Computed values

With r2SCAN+rVV10, we obtain for HgAl$_2$Te$_4$ (mercury aluminum telluride) in P2$_1$/m a density of 5.62 g/cm³ and a cohesive energy of 3.01 eV/atom. Experimentally, HgAl2Te4 (phase not stated) has a density of 5.81 g/cm³ (defect chalcopyrite structure uncertain).
Calculations on PbTh$_2$O$_4$F$_2$ in Pmmn with r²SCAN yield a density of 9.23 g/cm³, an energy above competing phases of 52 meV/atom and a cohesive energy of 6.69 eV/atom.
Calculations on the Hf-Ti-Al compound HfTi$_2$Al in Cmcm with r²SCAN yield an energy of formation of -0.27 eV per atom.
With r²SCAN, we obtain for LuThPt in Fmmm an energy of formation of -0.83 eV per atom.
With r²SCAN, we obtain for CsTa(BO3)2 in I41/amd a net moment of 0.00 μB per atom.
Calculations on SrLaCrTaO$_6$ in P2$_1$ with r²SCAN yield an energy of formation of -3.14 eV per atom.
With r2SCAN+rVV10, we obtain for rucklidgeite (PbBi2Te4) in R-3m a volume of 34.6 Å³ per atom.
With r2SCAN+rVV10, we obtain for LiSrBi in P63/mmc a density of 5.76 g/cm³, an energy above competing phases of 12 meV/atom and a cohesive energy of 3.04 eV/atom.
With r2SCAN+U, we obtain for ScV$_3$O$_5$ (scandium vanadium oxide) in Cm a volume of 10.6 Å³ per atom.
With r2SCANh, we obtain for Ac4BiO4Br in Cm an energy of formation of -3.13 eV per atom.
With r2SCAN+rVV10, we obtain for NbMoSe4 in Pm a net moment of 0.00 μB per atom.
Calculations on CuCoF6 in R-3 with r²SCAN yield a volume of 11.4 Å³ per atom.
With r2SCAN+U, we obtain for cobalt pyrovanadate in Fdd2 (remark: the magnetic order is undecided) a largest atomic moment of 2.53 μB, a magnetisation of 0.00 T and a lead of parallel spins over the best other order of 0.0 meV per magnetic atom.
Calculations on LiInSe2 in Pna21 with HSE yield a computed band gap of 2.66 eV. In the lab, it shows a band gap of 2.86 eV (orthorhombic, direct).
Calculations on MgNiCrO$_4$ (magnesium nickel chromium oxide) in Imma with r²SCAN yield an energy of formation of -2.13 eV per atom.
With r2SCAN+U, we obtain for Rb$_4$Ti$_3$F$_{12}$ (rubidium titanium fluoride) in I4/mmm an energy of formation of -3.37 eV per atom.